Relaxed structures from a DFT study of the gas-phase protolysis RhClI2 + HI → RhI3 + HCl

They can include metastable forms and fragments. Learned potentials proposed many of the starting structures.

The products' complex (1 Cl, 1 H, 3 I and 1 Rh atoms, singlet), relaxed in ωB97X-D3(BJ):
6
pbc="F F F"
Rh -0.006 -0.641 0.474
Cl 0.724 1.604 1.363
I -2.296 0.112 -0.088
I -0.486 -2.969 -0.182
I 0.936 -0.054 -1.748
H 1.128 1.949 0.182

The reactants' complex (1 Cl, 1 H, 3 I and 1 Rh atoms, singlet), relaxed in ωB97X-D3(BJ):
6
pbc="F F F"
Rh 0.093 -0.705 0.331
Cl -0.398 -0.078 -1.722
I -1.044 -2.904 0.199
I -1.82 0.288 1.564
I 1.686 1.471 0.58
H 1.483 1.928 -0.952
